Calculated properties

BaNiRhP2 (space group I-4m2)
functional: HSE
N(E) within ~0.2 eV of E_F: 0.551 states/eV per atom

Zr4AuSnC2 (space group P-6m2)
functional: BEEF-vdW
N(E) within ~0.2 eV of E_F: 0.634 states/eV per atom

MoAl2 (space group Cmmm), on the lattice of TaAl2
functional: MN15-L
N(E) within ~0.2 eV of E_F: 0.740 states/eV per atom

YTaAl (space group P4/nmm)
functional: r²SCAN
N(E) within ~0.2 eV of E_F: 0.598 states/eV per atom
polarization-averaged intraband plasma energy: 3.391 eV
intraband plasma energy for polarisation parallel to the basal plane: 4.031 eV
c-axis Drude plasma frequency: 1.411 eV
orientationally averaged ρλ figure of merit: 20.67 10⁻¹⁶ Ω m²
product of resistivity and electron mean free path in the ab plane: 15.26 10⁻¹⁶ Ω m²

B2 NiMn, uniaxial strain ε = +1.6% along [110]
functional: rSCAN
N(E) within ~0.2 eV of E_F: 0.542 states/eV per atom
average Fermi velocity: 4.150 10⁵ m/s
spin polarization ratio near the Fermi energy: -41.04 %
highest spin moment of any atom: 3.854 μB

AuPt2 (space group P-3m1)
functional: DFT-LDA
N(E) within ~0.2 eV of E_F: 1.155 states/eV per atom
average Fermi velocity: 4.267 10⁵ m/s

AlTaPt2 (space group Pmm2)
functional: GGA-PBEsol
N(E) within ~0.2 eV of E_F: 0.453 states/eV per atom
average Fermi velocity: 4.638 10⁵ m/s
polarization-averaged intraband plasma energy: 4.473 eV
orientationally averaged ρλ figure of merit: 13.59 10⁻¹⁶ Ω m²

Y3ScC2Te2 (space group P3m1), on the lattice of Y3ScC2Se2
functional: HSE
N(E) within ~0.2 eV of E_F: 0.084 states/eV per atom

Au5InP (space group P4/mmm)
functional: DFT-LDA
N(E) within ~0.2 eV of E_F: 0.361 states/eV per atom

InGaTe (space group P3m1), uniaxial strain ∥ [0001]: +2%, transverse dimensions constant
functional: GGA-PBEsol
N(E) within ~0.2 eV of E_F: 0.335 states/eV per atom
average Fermi velocity: 8.816 10⁵ m/s
E_strain: 1.847 meV per atom
uniaxial normal stress (compression negative): 1.100 GPa

SrCuGe (space group P63/mmc), biaxial ε_∥ = +1.6%, (11-20) plane
functional: DFT-LDA
N(E) within ~0.2 eV of E_F: 0.729 states/eV per atom
E_strain: 3.167 meV per atom
mean biaxial stress (tension positive): 1.494 GPa

Fe3CoPd2 (space group P4/mmm), using the Fe3CoNi2 cell parameters
functional: rVV10
N(E) within ~0.2 eV of E_F: 1.122 states/eV per atom
spin polarization ratio near the Fermi energy: 28.89 %
highest spin moment of any atom: 2.502 μB

Ti6PdPt (space group Pm-3), biaxially strained by +2.25% in the (110) plane, cell otherwise fixed
functional: GGA-PBEsol
N(E) within ~0.2 eV of E_F: 1.336 states/eV per atom
E_strain: 16.50 meV per atom
mean biaxial stress (tension positive): 7.119 GPa

BaCaSi4 (space group I-4m2)
functional: HSE
N(E) within ~0.2 eV of E_F: 0.275 states/eV per atom

Pb4GeSn3 (space group Amm2), -2.4% biaxial strain in the (010) plane
functional: TASK
N(E) within ~0.2 eV of E_F: 0.128 states/eV per atom

TaRhNi4 (space group F-43m), biaxial ε_∥ = +0.75%, (001) plane
functional: GGA-PBEsol
N(E) within ~0.2 eV of E_F: 1.136 states/eV per atom
E_strain: 1.871 meV per atom
mean biaxial stress (tension positive): 3.255 GPa